1. intermetallic Sc3Ni3In (space group Cmcm, orthorhombic): r2SCAN ε″ (interband, 0.5 eV) 80, ε″ (interband, 0.75 eV) 53, ε″ (interband, 1 eV) 37, ε″ (interband, 1.25 eV) 28, ε″ (interband, 1.5 eV) 22, ε″ (interband, 2 eV) 19
2. intermetallic Hf2CuZn (space group Fm-3m, cubic): r2SCAN nearest-neighbour Hf–Cu distance 2.82 Å, nearest-neighbour Hf–Zn distance 2.82 Å